Q: What does HSE06 hybrid DFT give for cubic Bi2Si2O7 (#227)?
A: The volume is 10.9 Å³/atom.

Task: estimate the DFT (PBEsol) result for KMgBiI6 (P312) (+1% biaxial strain in the (0001) plane).
Answer: calculated smallest direct gap 2.788 eV